Calculated properties

Rh(CH2CHCH2)(CO)2* → Rh(CH2CHCH2)(CO)* + CO* on NH/Rh(211) (NH precoverage = 7.5 nm⁻²), lateral cell area: 1.07 nm² / harmonic transition-state theory on rev-vdW-DF2 (remark: this method missed its lab check on clean surfaces' barriers; the layer rearranges into a higher form than its reference, and a lower one may exist; an earlier saddle may be higher; may be too fast, as any rise to the separated fragments isn't counted) / log10 of the forward rate constant in s⁻¹ (200 °C) 11.6 / log10 of the forward rate constant in s⁻¹ (300 °C) 11.8 / log10 of the forward rate constant in s⁻¹ (400 °C) 11.9 / log10 of the reaction probability per collision from the gas (300 °C, if the layer doesn't block it) 0.0
CH3 on F-precovered Ru(0001) (11.8 F/nm²), lateral cell area: 1.02 nm² / rev-vdW-DF2 / shortest bond from adsorbate C to surface Ru 2.21 Å / longest C-H bond length within the adsorbate 1.13 Å
reaction Al(C2H5)2(Cp)* → Al(C2H5)2* + (Cp)* on Al-terminated Ni2Al3(10-11) / rev-vdW-DF2 (remark: this method puts whole depositions too far uphill; an adsorbate's ring lies on the surface, and has nearly left its metal) / reaction energy (each species adsorbed separately) -0.47 eV
Ga2O3 (amorphous), O atom (neighbours Ga at 1.76 Å (which has 4 O), Ga at 1.83 Å (5 O)), defect-free quenched configuration #5, spectral broadening 1 eV, measured ZnO peak used as the energy calibration standard / LAK with a full core hole on r2SCAN geometries (remark: not checked against measurements; a learned potential made the glass) / peak cross-section of the O K-edge absorption (1st of 5 peaks) 0.89 Mb / peak cross-section of the O K-edge absorption (2nd of 5 peaks) 0.67 Mb / peak cross-section of the O K-edge absorption (3rd of 5 peaks) 0.47 Mb / peak cross-section of the O K-edge absorption (4th of 5 peaks) 0.39 Mb / peak cross-section of the O K-edge absorption (5th of 5 peaks) 0.38 Mb
HfO2 (Pca21), Mg on Hf's site next to Mg on Hf's site, charge -1, spin 1/2, about C1 symmetry, nucleus: Mg with 7 O at 1.95 to 2.35 Å, part of the defect, 2.06 Å from the atom with the most spin / PBEsol on HSE06 geometries (remark: this charge is never the stable one; the electron may be partly the host's own; the isotropic part lacks core polarization) / isotropic ²⁵Mg hyperfine coupling a 0.68 MHz / axial ²⁵Mg hyperfine coupling b (A∥ = a + 2b) -0.30 MHz
periclase (MgO), (Sc_Mg + Ti_Mg) complex, charge 0, spin 3/2, about C2v symmetry, nucleus: O with 5 Mg at 2.07 to 2.11 Å and 1 Ti at 2.23 Å, 2.23 Å from the atom with the most spin, mean of 2 alike / PBEsol on HSE06 geometries / isotropic ¹⁷O hyperfine coupling a 0.70 MHz / axial ¹⁷O hyperfine coupling b (A∥ = a + 2b) 0.71 MHz / quadrupole coupling eQVzz/h of ¹⁷O -0.40 MHz / net spin on the atom (in its Voronoi cell) 0.039 electrons
wurtzite GaN alloyed with Ca and Hf at 16.7% and 16.7% of the cation sites, respectively, (0001) film, +2% biaxial strain, one Ga32Ca8Hf8N48 SQS, lowest-barrier unconstrained switching path found, 48 f.u. / r2SCAN+rVV10 (remark: not checked against measurements) / switching barrier 61.0 meV per formula unit
amorphous In-Ga-Zn-O (In:Ga:Zn = 2:3:1), O atom (neighbours Ga at 1.82 Å (which has 4 O), Ga at 1.86 Å (4 O), Zn at 1.91 Å (3 O); 3.62 Å from the defect) at an O vacancy (charge 0; the missing O was bonded to 2 Ga and 1 Zn; nearest metals Ga at 0.9 Å, Ga at 2.0 Å, Zn at 2.2 Å, Zn at 2.9 Å and Ga at 3.2 Å) / r2SCAN meta-GGA (remark: not checked against measurements; a learned potential made the glass; includes a lasting rearrangement of the glass; with the core hole its sign may differ) / initial-state O 1s binding-energy shift (relative to its element's mean in the defect-free film) 0.54 eV / initial-state O 1s binding-energy shift (relative to the same atom without the defect) 0.72 eV